First-principles data

| Formula | Space group | Method | Result |
|---|---|---|---|
| tetragonal Ge1 S8 V4 | I-4m2 | r2SCAN | second-order elastic constant C11 125 GPa; second-order elastic constant C12 25.4 GPa; second-order elastic constant C13 39.4 GPa; second-order elastic constant C33 116 GPa; second-order elastic constant C44 52.9 GPa; second-order elastic constant C66 40.1 GPa |
| LaAgOSe | P4/nmm | r2SCAN | second-order elastic constant C11 146 GPa; second-order elastic constant C12 53.2 GPa; second-order elastic constant C13 50.4 GPa; second-order elastic constant C33 87.8 GPa; second-order elastic constant C44 32.3 GPa; second-order elastic constant C66 46.7 GPa |
| orthorhombic Hf5 P7 Pd9 | Amm2 | r2SCAN | second-order elastic constant C11 223 GPa; second-order elastic constant C12 134 GPa; second-order elastic constant C13 139 GPa; second-order elastic constant C22 213 GPa; second-order elastic constant C23 124 GPa; second-order elastic constant C33 217 GPa |
| monoclinic Se4 Sn1 Te1 | C2/m | r2SCAN+rVV10 | second-order elastic constant C46 0.6 GPa |